| formula | case | functional | remark | ground-state Al partial charge from intrinsic atomic orbitals [e] |
|---|---|---|---|---|
| Al$_2$O$_3$ on (0001) 4H-SiC | Al atom (bonded to 5 O at 1.84 to 1.98 Å; 3.0 Å from the defect's centre; 1.7 Å into the amorphous Al2O3 from the interface at the Si face (0001) of 4H-SiC) at interstitial H (charge +1; 1.2 Å into the amorphous Al2O3 from the interface at the Si face (0001) of 4H-SiC) in a stack | DFT-HSE06 | one small model of the interface | 1.28 |